We ran HSE06+D3 on CaClI (C2/m) (+1.5% uniaxial strain along [001]) and found that its calculated smallest direct gap is 5.356 eV, its energy relative to the unstrained cell is 0.697 meV/atom and its uniaxial stress, positive in tension is 0.450 GPa.

We ran HSE06 on ordered Sn0.25Si0.25Ge0.5 (P-4m2) (-0.75% biaxial strain in the (001) plane) and found that its calculated smallest direct gap is 0.774 eV.